{"compound": "TiN", "space_group": "Fm-3m", "system": "cleavage through a sheet of Sc on Ti sites in the (100) plane, 2.79 Sc per nm² or 1 per 4 primitive cells of the plane, neutral cell, cut between atomic planes 2.12 Å apart, with Ti and N outermost on both sides", "method": "PBEsol on rescaled r2SCAN geometries", "remark": "not checked against measurements", "change in the relaxed work of separation per Sc atom (its segregation energy from the crystal to the new surface, negative if it embrittles) [eV]": -0.35, "relative change in the relaxed work of separation (from the pure crystal's) [%]": -5.3, "relaxed work of separation (both faces together) [J/m²]": 2.82}